atomic silicon on Ta(110), 1.6 Si atoms per nm², energetically preferred site by rev-vdW-DF2 → ν_min(Si) (lowest of 3 modes, fixed host) 164 cm^-1, ν_mid(Si) (middle of 3 modes, fixed host) 296 cm^-1, highest of the three vibrational frequencies of Si (host atoms fixed) 302 cm^-1